DFT results

| Crystal | Case | Method | Remark | Electrostatic potential step (vacuum above minus below) [mV] | Interlayer shear mode of rigid layers [cm-1] | Interlayer breathing mode of rigid layers [cm-1] |
|---|---|---|---|---|---|---|
| PtSSe-GaS heterobilayer in AbbA BcA stacking with PtSSe uppermost, its S atoms at the interface, Pt in the middle and Se outermost | stacking listed bottom to top, anions in uppercase, layers strained to a common in-plane lattice constant | rev-vdW-DF2 | not checked against measurements | 457.8 | 18.6 | 28.8 |